Calculated properties

K2Sn4SeS7 (P1), +1% biaxial strain in the (010) plane by PET-OMAD-S (machine-learned potential) => mean atomic volume 29.5 Å^3/atom
ordered P4Se0.5S2.5 (C2/m, no. 12) by r²SCAN+D3(BJ) => mean atomic volume 19.0 Å^3/atom